Task: estimate the HSE06@PBE result for the (11-20) surface of B3P2Sb (P3m1) (8.5 Å thick film).
Answer: electron affinity 4.38 eV

Task: estimate the r2SCAN meta-GGA result for the (11-20) surface of niobium vanadium carbide Nb3VC2 (P3m1) (9.3 Å thick film).
Answer: ionization potential 3.31 eV

Q: What does SevenNet-0 (machine-learned potential) give for the (100) surface of NbTiGe2Si2 (C2) (6.4 Å thick film)?
A: The surface energy is 1.28 J/m².

Q: What does r2SCAN meta-GGA give for a (110)-oriented film of Fe-Al compound FeAl (thickness ≈ 8 Å, Rh substituted for the outermost Al)?
A: The density of states within about 0.2 eV of the Fermi level is 0.633 states/eV per atom, the spin polarisation near the Fermi level is -48.27 % and the largest spin moment on one atom is 3.345 μB.